Task: estimate the optB88-vdW//rev-vdW-DF2 result for the reaction Ru(dmpd)2* → Ru(CH3C(CH)CHC(CH2)CH3)(dmpd)* + H* on Ru(0001) precovered with 3.8 NH per nm² (1.59 nm² cell, dmpd: 2,4-dimethylpentadienyl) (remark: the same calculation in rev-vdW-DF2 missed its lab check on clean surfaces' barriers; the barrier may be too low, as DFT didn't follow the whole path; any barrier to entering the layer is left out).
Answer: transition-state level on the energy profile, with the gas-phase reactant as zero -0.04 eV

Q: What does r²SCAN+rVV10//rev-vdW-DF2 give for the reaction MoOCl4* → MoOCl3* + Cl* on Mo(110) precovered with 3.6 C2H5 per nm² (1.12 nm² cell) (remark: the same calculation in rev-vdW-DF2 missed its lab check on clean surfaces' barriers; the layer rearranges into a higher form than its reference, and a lower one may exist)?
A: The transition-state level on the energy profile, with the gas-phase reactant as zero is -6.05 eV.